DFT results

α-As2Te3 [C2/m], Ga substituting for Te (site 1 of 3), 1 in 18 by r2SCAN+rVV10 (remark: doubtful) => substitution energy 1.25 eV
Sc2MnS4 [C2/m], As substituting for S (4-fold site), 1 in 16 by DFT-PBEsol => computed energy gap between occupied and unoccupied states 0.000 eV
(101) tetragonal intermetallic ZrTa2Fe3 surface [P4/mmm], 11.6 Å film by DFT-PBEsol => net magnetic moment μ 0.19 μB/atom
(100) tetragonal barium indium telluride BaIn2Te4 surface [I422], 16.9 Å film by HLE17 => ionization energy 6.69 eV
(100) tetragonal Ni2 P1 Si1 Y1 surface [I4mm], 7.7 Å film by vdW-DF-cx => density of states N(E) averaged over approximately E_F ± 0.2 eV 0.642 states/eV per atom
orthorhombic Cu2 Mo2 Ni1 Pt6 W1 [Amm2] by EAM (force field) => volume 14.4 A^3/atom
orthorhombic magnesium chromium iron boride MgCrFe2B4 [Pmmm], point defect N_B (3-fold site), 1 in 16 by r2SCAN+rVV10 (remark: doubtful: the run may have ended in a false, metastable or unconverged electronic or spin state) => density of states N(E) averaged over approximately E_F ± 0.4 eV 0.419 states/eV per atom, spin polarization ratio near the Fermi energy -5.96 %, total magnetization of the cell 20.7 Bohr magnetons
monoclinic Hg1 S3 Te2 Zn4 [Cm] by PET-OMat-S (machine-learned potential) => lowest Γ-point phonon frequency excluding acoustic modes (imaginary reported as negative) 27.10 cm^-1
rock salt magnesium selenide by DFT-PBEsol (remark: doubtful) => conduction-band effective mass 0.28 mₑ
Ti2W2AlC3 [P-6m2], N substituting for C (next to 6 Ti), 5.56% N by DFT-r2SCAN => density of states N(E) averaged over approximately E_F ± 0.4 eV 0.495 states/eV per atom
HfZrSi2 [P4/mmm] by DFT-r2SCAN => length of lattice vector a 3.798 Å, c 5.370 Å, calculated density 6.985 g/cm^3, avg. NN distance r_NN 2.685 Å, shortest interatomic distance d_min 2.685 Å
trigonal hafnium niobium tin sulfide HfNbSnS6 [P312], atomically thin sheet, 1 layer by MS0 => density of states N(E) averaged over approximately E_F ± 0.2 eV 0.229 states/eV per atom
(010) monoclinic As4 Ga2 In3 P1 surface [Cm], 8.3 Å film by DFT-HSE06 => computed E_g (direct) 1.734 eV
trigonal intermetallic HfZr2Ru3 [P-3m1] by WC (remark: doubtful: it includes the strain energy of another functional's geometry) => E_f -0.71 eV per atom
rock salt indium monoselenide [Fm-3m] by MS1 => density of states N(E) averaged over approximately E_F ± 0.4 eV 0.427 states/eV per atom
NbMo2CrN2 [P4mm] by DFT (LDA) => computed band gap 0.00 eV